compound  symmetry  functional  remark  c-axis lattice thermal conductivity at 300 K [W/m·K]
Sc2CF2  P-3m1  DFT (r2SCAN)  doubtful  4.575